{"compound": "tetragonal (P42/nmc) HfO2 with Y on 6.25% of the cation sites and compensating vacancies on 1.56% of the O sites", "system": "clamped to the polar phase's (111) plane at -3% biaxial strain, in its own lowest orientation, one quasi-random Hf30Y2O63 cell", "method": "DFT (LDA)", "remark": "not checked against measurements; the tetragonal cell is distorted, and is tetragonal only on average", "tr(ε∞)/3": 4.96}
{"compound": "otherwise H-passivated (110) surface of Si", "system": "band of the wag of SbH2 bonded to Si (mixed with the motion of the slab's own bonds; one mode per cell) at the reacting site after the step SbH3(g) → SbH2* + H* (at two bonded surface atoms (bare Si and bare Si)), 1.3 nm² cell", "method": "r2SCAN+rVV10", "remark": "the product may have lower forms", "harmonic frequency ω [cm^-1]": 528}